Calculated properties

Q: What does HSE06 ΔSCF on r²SCAN+rVV10 geometries give for a surface Hf atom (bonded to 6 O, and to O of the adsorbate; 1.6 Å below the adsorbate-free surface's top heavy atom; one of 2 alike) beside the adsorbed product of the step O-MoO2Cl* + H2O → O-MoO2(OH)* + HCl (earlier: MoO2Cl2 binds at O-H and loses Cl as HCl) on (-111)-oriented monoclinic HfO2 after surface hydroxylation (2.3 × 10¹⁴ terminal and 2.3 × 10¹⁴ bridging OH groups/cm²) (at a coverage of 0.76/nm²) (remark: its lab check passed, but had no case like this; its calibration, in a metal, may not carry over; the product may have lower forms; less sure for a transition metal in a compound)?
A: The Hf 4f7/2 core-electron binding energy (CEBE) from the adsorbate-free substrate's vacuum level on a scale anchored to one measured line is 21.46 eV.

Task: estimate the PBEsol ΔSCF on r²SCAN+rVV10 geometries result for a Hf atom (bonded to 4 O, and to O of the surface) of intact adsorbed Hf(OiPr)4 on OH-terminated α-cristobalite SiO2(101) bearing 4.9 single Si–OH groups per square nanometer (at a coverage of 0.61/nm²) (remark: its lab check passed, but had no case like this; its calibration, in a metal, may not carry over; at best metastable, as a reacted form is lower; less sure for a transition metal in a compound).
Answer: Hf 4f7/2 core-electron binding energy (CEBE) from the adsorbate-free substrate's vacuum level on a scale anchored to one measured line 20.98 eV